Calculations on Ni2GaAl (P4/mmm) with r2SCAN yield a mean Bader charge (Ni) of -1.08 e, a mean Bader charge (Ga) of 0.27 e and a mean Bader charge (Al) of 1.89 e.
Calculations on Nb3WSe2S6 (Imm2) with r2SCAN+rVV10 yield a mean Bader charge (Nb) of 1.65 e, a mean Bader charge (W) of 1.48 e, a mean Bader charge (Se) of -0.68 e and a mean Bader charge (S) of -0.84 e.
With r2SCAN, we obtain for Ti2CuAu2 (C2/m) a mean Bader charge (Ti) of 1.34 e, a mean Bader charge (Cu) of -0.31 e and a mean Bader charge (Au) of -1.18 e.
With r2SCAN+U+rVV10, we obtain for C2H14CuF8N2O4V2 (P-1) a mean Bader charge (F) of -0.75 e.